First-principles data

Compound  Case  Theory  Remark  Result
GaN(0001), with three Cl for every four top Ga atoms  etch step *GaCl + *N + HF(g) + H2O(g) → *GaCl-F + *N-H + H2O(g) (HF splitting its H-F bond over GaCl and N, with H2O as the proton's relay), at a site where one N atom starts bonded to Ga at 1.93, Ga at 1.94, Ga at 1.95, Ga at 1.98 Å, 1.05 nm² cell  HSE06-D3(BJ)//r²SCAN+rVV10  not checked against measurements; other bonds change too; the polar slab has an unscreened field; the product isn't quite the equation's  reaction energy (from the separated reactants to the separated products) 0.71 eV; reaction energy (from the separated reactants to the adsorbed products, before desorption) -0.21 eV; desorption energy of the gaseous product 0.92 eV
elementary step *Al(N(CH3)2)2Cl → *Al(N(CH3)2)2 + *Cl over the Al-terminated RuAl (100) facet  -  rev-vdW-DF2  this method puts whole depositions too far uphill  reaction energy (each species adsorbed separately) 0.55 eV
*NH2 + *O → *NH + *OH on Rh(211)  -  rev-vdW-DF2  not checked against measurements  reaction energy (each species adsorbed separately) 0.08 eV
the reaction cyclo[CH2CHCHCHCHCH]* → C6H6* + H* on Ru/Si-terminated CsCl-type RuSi(110)  -  optB88-vdW//rev-vdW-DF2  not checked against measurements  reaction energy (each species adsorbed separately) -0.03 eV
the reaction SiH4* → SiH3* + H* on Ir(111) precovered with 7.8 Si per nm²  1.03 nm² cell  RPBE//rev-vdW-DF2  not checked against measurements  reaction energy (each species adsorbed separately) -0.97 eV
reaction Ru(cymene)* → Ru(cyclo[C(C(CH3)2)CHCHC(CH3)CHCH])* + H* on Ru(0001)  cymene: p-cymene  r²SCAN+rVV10//rev-vdW-DF2  this method puts whole depositions too far uphill  reaction energy (each species adsorbed separately) -0.67 eV
the reaction Ni(CH2CHCH2)(Cp)* + H* → Ni(CH2CHCH2)* + CpH* on Al/Ni-terminated NiAl(110)  -  rev-vdW-DF2  this method puts whole depositions too far uphill  reaction energy (each species adsorbed separately) -0.57 eV
amorphous phase of HfO2  reaction Hf-O + NH3 → Hf-NH2 + H-O of one molecule with one Hf-O bond, mean from a sample of 3 typical bonds  r²SCAN+rVV10  this method missed its lab check on reaction energies; a learned potential made the glass; the search is unsure in glasses with a metal; at some sites the attacked bond doesn't fully break  reaction energy (from the free gas and the empty glass, negative if favourable) 1.55 eV
loss of one I atom from adsorbed SiH2I to the Mo(110) surface, leaving SiH2* and I*  -  optB88-vdW//rev-vdW-DF2  not checked against measurements  reaction energy (each species adsorbed separately) -1.46 eV
amorphous Al2O3 with 7.2 OH/nm²  reaction SiMe2(C2H4CF3)(NMe2) → SiMe2(C2H4CF3)* + NMe2* (SiMe2(C2H4CF3)(NMe2) = (dimethylamino)dimethyl(3,3,3-trifluoropropyl)silane), 1.11 nm² supercell  optB88-vdW//r²SCAN+rVV10  not checked against measurements; one patch of a glass that a learned potential made; other bonds change too; the slab has a lower form  reaction energy (from the separated reactants to the adsorbed products) -0.15 eV
4H-SiC(0001) with 1 ML of H (one atop each surface Si)  reaction Si-H* + RuO4 → Si-(RuO4·H)*, 0.98 nm² supercell  HSE06-D3(BJ)//r²SCAN+rVV10  not checked against measurements; on the hexagonally stacked one of this polytype's two terraces  reaction energy (from the separated reactants to the adsorbed products) -3.86 eV
AlN(0001) with three NH2 and one NH3 per four surface Al atoms  reaction N-H* + MoOCl4 → N-MoCl4(OH)*, 1.00 nm² supercell  rev-vdW-DF2//r²SCAN+rVV10  not checked against measurements; other bonds change too; the polar slab has an unscreened field  reaction energy (from the separated reactants to the adsorbed products, with the surface annealed) -0.54 eV
model native oxide of Cu: Cu2O(100), bridging OH coverage 5.6 per nm²  reaction [C6H6N]* + HfCl4 → Cl* + [C6H6N]HfCl3 at a full inhibitor layer of aniline (bound by aniline + OH* → C6H6N* + H2O; 4.2 per nm²), 1.43 nm² supercell  optB88-vdW//r²SCAN+rVV10  not checked against measurements  reaction energy (from the separated reactants to the separated products) 0.59 eV
clean TiN(100) surface  reaction toluidine → C7H8N* + H* (by C-H scission, on the surface's metal atoms; toluidine = p-toluidine), 1.16 nm² supercell  optB88-vdW//r²SCAN+rVV10  not checked against measurements  reaction energy (from the separated reactants to the adsorbed products, with the surface annealed) -0.51 eV
reaction Al(dmap)* → Al* + dmap* on Al-terminated θ-CuAl2(001)  dmap: 1-dimethylamino-2-propoxide  RPBE//rev-vdW-DF2  this method puts whole depositions too far uphill  reaction energy (each species adsorbed separately) -0.02 eV
loss of one H atom from adsorbed CH3CH(CH3)O to the W(110) surface, leaving CH3C(CH3)O* and H*  -  rev-vdW-DF2  not checked against measurements  reaction energy (each species adsorbed separately) -0.12 eV